With HSE06 + one-dimensional multiphonon theory, we obtain for a F-on-N substitution neighboring a Sc-on-Ga substitution in GaN (net magnetization 0 μB (q = +2), 1 μB (q = +1)) (remark: one charge is never the lowest (negative U); one vibration describes it poorly; such values missed their lab check badly, and real capture can be far faster) a direct multiphonon hole capture cross-section at 300 K, charge state +1 of 3.4e-22 cm², a direct multiphonon hole capture cross-section at 150 K, charge state +1 of 6e-24 cm², a direct multiphonon hole capture cross-section at 450 K, charge state +1 of 5.4e-21 cm², a direct multiphonon hole capture coefficient at 300 K for the defect in charge state +1 of 3.5e-15 cm³/s and a local Arrhenius activation energy of the cross-section for capturing a hole at charge +1, near 300 K of 0.17 eV. Calculations on an Ir interstitial in α-quartz SiO₂ (charge 0, spin 1/2, about C1 symmetry, nucleus: O with 2 Si at 1.61 to 1.62 Å, 3.37 Å from the atom with the most spin) with r2SCAN on HSE06 geometries yield a CQ(¹⁷O) of -5.25 MHz and an atomic spin population (Voronoi partitioning) of 0.011 electrons. Calculations on a Ti-on-Bi substitution in BiSbTe₃ (space group No. 10) (alloy with an ordered atomic arrangement) with r2SCAN+rVV10 with HSE06 band edges (remark: this method missed its lab check) yield an upper limit of the stable charge-state range of 1 e and a minimum stable charge state of 0.00 e. Calculations on the gas-phase ion-pair formation e⁻ + Nb(iPr)F4 → Nb(iPr)F3⁺ + F⁻ + e⁻ with ωB97M-V//ωB97X-D3(BJ) (remark: not checked against measurements) yield a 0 K thermochemical limit for the reaction of 9.15 eV. With r2SCAN+rVV10//rev-vdW-DF2, we obtain for the surface reaction C₂H₅(ads) + O(ads) → CH₃CH(ads) + OH(ads) on Rh(100) (remark: not checked against measurements) an energy of reaction with all species adsorbed separately of -0.39 eV. With rev-vdW-DF2, we obtain for SiHCl3 adsorbed on Ni-terminated δ-Ni2Si(100) (axes b < a < c) precovered with 22.9 Ni per nm² (surface cell area 1.05 nm²) (remark: this method missed its lab check on clean surfaces; an adsorbed state may be short-lived; it may split as it lands; it binds differently on the clean surface) a ΔΔE_ads vs. clean surface (positive = weaker binding) of 0.59 eV. Calculations on the elementary step CH₃Cl* + * → CH₃* + Cl* on Cu(111) with rev-vdW-DF2 (remark: not checked against measurements) yield an energy of reaction with all species adsorbed separately of -0.80 eV. With PBEsol + Landauer transport, we obtain for the Ta-decorated Σ5(001) twist GB in fcc-Ir (substitutional solute on the Ir site, 1.35 atoms nm⁻²) (remark: the same calculation in r2SCAN missed its lab check on pure metals' clean boundaries; may not be converged) a segregation-induced change in GB specific resistance of 0.070 fΩ m², an ASR (area-specific resistance) of 0.671 fΩ m², a mean electron reflectance of 57.8 % and an area-normalised Landauer conductance, G/A of 0.8617 ×10¹⁵ S/m². With RPBE//r2SCAN+rVV10, we obtain for the reaction Sc* + 3 F* + 2 pyridine(g) → Sc vacancy + ScF3(py)2(g) (py = pyridine) at a top Sc atom (originally bonded to 6 F) on ScF₃(100) surface at a six-coordinate site (1.62 nm² surface cell) (remark: not checked against measurements; includes a rearrangement of the surface; the vacancy's form may be peculiar to r2SCAN+rVV10) an overall reaction energy per atom removed of 2.33 eV. With r2SCAN+rVV10 on rev-vdW-DF2 geometries, we obtain for an ordered monolayer of the thiol C7H8S (R-SH → RS* + ½ H2, R = benzyl) on unfunctionalized RuAl(110) (molecules packed at 3.99 per nm², 2 to a cell) (remark: not checked against measurements; r2SCAN+rVV10's magnetism here may be an artefact) a grafting energy per molecule from the vapour onto the ungrafted surface (favourable when negative) of -2.70 eV and a substrate work function before coating of 4.82 eV. With rev-vdW-DF2 with HSE06 band edges, we obtain for Rh on Ga's site in GaAl3P4 (space group P-43m) (an ordered alloy, with the pure elements as reservoirs) (remark: not checked against measurements) an E_form (EF at midgap) of 2.12 eV and a thermodynamically stable charge state at EF = E_VBM + Eg/2 of 0.00 e. Calculations on S on Si's site next to Sb on Si's site in diamond cubic Si (space group Fd-3m) (in its lowest form at each charge) with HSE06 (remark: a charge isn't stable at this strain) yield a thermodynamic transition level +1/0 above the valence band edge for +2% biaxial strain on (001), in the most stable defect orientation of 0.834 eV. Calculations on an O atom (neighbours Ga at 1.80 Å (which has 4 O), Zn at 1.94 Å (4 O), Zn at 1.98 Å (4 O)) in a-In–Ga–Zn–O with cation ratio In:Ga:Zn = 1:3:2 (no defects, quench #8) with HSE06 ΔSCF on r2SCAN geometries (remark: not checked against measurements; a learned potential made the glass) yield a core-electron binding energy shift ΔCEBE of O 1s from the O mean in the defect-free film of -0.29 eV. With HSE06, we obtain for a Sc-on-Si substitution in 3C-SiC (lowest-energy configuration for each charge state) (remark: not checked against measurements) an Ω_rel for q = -1 with EF at the valence-band maximum of 10.1 Å³, a defect relaxation volume in charge state -1 at EF = E_CBM of 10.5 Å³, a ∂E^f/∂ε_biax, (001) plane, tensile ε > 0, q = -1, EF = VBM of -194 meV/% and a ∂E_form/∂ε for [110] uniaxial loading with free lateral relaxation, tensile strain positive, charge -1, Fermi energy at the VBM of -103 meV/%. Calculations on a Sc-on-Mg substitution neighboring a Sc-on-Mg substitution in MgO (charge 0, spin 1, about D2h symmetry, nucleus: O with 5 Mg at 2.06 to 2.13 Å and 1 Sc at 2.17 Å, 2.17 Å from the atom with the most spin, mean of 4 alike) with HSE06 yield an integrated p spin density inside the atomic PAW sphere of 0.006 electrons. Calculations on the elementary step SiH₂CH₃* + * → SiHCH₃* + H* on Pt(111) with harmonic transition-state theory on optB88-vdW//rev-vdW-DF2 (remark: the same calculation in rev-vdW-DF2 missed its lab check on barriers; no saddle was found on the path; a reactant or product has no intact minimum; further bonds break past the saddle) yield a log₁₀ of the forward rate constant kf (s⁻¹) at 200 °C of 13.0, a log₁₀ of the forward rate constant kf (s⁻¹) at 300 °C of 13.1 and a log₁₀ of the forward rate constant kf (s⁻¹) at 400 °C of 13.1. With DD-PBE0 on HSE06 geometries, we obtain for Ga on Sn's site next to Ga on Sn's site in rutile SnO2 (space group P42/mnm) (charge -1, spin 1/2, about Cs symmetry, nucleus: Sn with 6 O at 2.06 to 2.08 Å, 4.68 Å from the atom with the most spin) an atomic spin population (Voronoi partitioning) of -0.001 electrons. Calculations on the aqueous conversion of [Co(H2PO4)3(H2O)3]⁻ (octahedral, quartet, ligand bound by 3 phosphoryl O, protonated at phosphoryl O ×6) to [Co(H2PO4)3(H2O)2]⁻ (trigonal bipyramidal, quartet, ligand bound by 3 phosphoryl O, protonated at phosphoryl O ×6) (balanced by liquid water; ligand, in any protonation state: phosphate) with ωB97M-V/SMD//B3LYP-D4 with no outer waters (remark: not checked against measurements) yield a standard free energy change ΔG° at 25 °C of 17.6 kJ mol⁻¹. Calculations on CH₃OH on Cl/Mo(110) at an Cl precoverage of 5.3 atoms/nm² (surface cell area 1.12 nm²) with rev-vdW-DF2 yield an adsorbate net charge from Bader charge analysis of 0.00 e, a ΔΦ_ads of -0.46 eV and a maximum harmonic vibrational wavenumber of the adsorbate of 3269 cm-1. With HSE06, we obtain for V_O defect in the interface region of a-La₂O₃ on a-SiO₂ (site with 2 La and 1 Si neighbors in amorphous La₂O₃, 0.5 Å away from interface 1) (remark: one site in one model; a nearby site is lower; a lower state of another sort isn't counted; not converged with the cell's size; a lower structure may be missing; this method missed its lab check) a Fermi level above the amorphous La₂O₃ VBM at which charge states +2 and +1 have equal formation energy of 1.19 eV, an energy from the +2/+1 transition level up to the amorphous La₂O₃ CBM of 3.53 eV, a Fermi level above the amorphous SiO₂ VBM at which charge states +2 and +1 have equal formation energy of 3.25 eV and an energy from the +2/+1 transition level up to the amorphous SiO₂ CBM of 4.22 eV. With rev-vdW-DF2, we obtain for Sn_6/GaAs(110) (clean surface) (most favorable adsorption geometry found, cluster unreacted with the surface) (remark: the same calculation in r2SCAN+rVV10 missed its lab check; the program warned about an electronic state; the flat form isn't level) an Eb = (E_slab + n E_atom − E_cluster/slab)/n of 3.12 eV. Calculations on polar orthorhombic (Pca21) Hf0.5Zr0.5O2 with N on 3.12% of the anion sites and compensating vacancies on 1.56% of the O sites (clamped to the polar phase's (111) plane at +2% biaxial strain, in its own lowest orientation, one quasi-random Hf16Zr16O61N2 cell) with HSE06 on r2SCAN+rVV10 geometries (remark: not checked against measurements) yield a ΔE relative to the polar Pca2_1 film of 0.0 meV per formula unit. Calculations on the ligand transfer F* + HCOOH → HCOO* + HF, which hands HCOO to a top Al atom (originally bonded to 2 O and 2 F) on amorphous Al₂O₃ with 7.2 F/nm² (1.11 nm² surface cell) with rev-vdW-DF2//r2SCAN+rVV10 (remark: not checked against measurements; one patch of a glass that a learned potential made; the ligand ends on another atom; the surface is metastable, as it has a lower form) yield an energy change from the most tightly bound state found to the separated products of 1.25 eV. Calculations on an ordered monolayer of the carboxylic acid C5H10O2 (R-COOH → RCOO* + ½ H2, R = butyl) on unfunctionalized ZrN(100) (molecules packed at 3.18 per nm², 1 to a cell) with BEEF-vdW on rev-vdW-DF2 geometries (remark: this kind of calculation missed its lab check; such changes were mostly too negative) yield a ΔWF upon coating of 0.15 eV.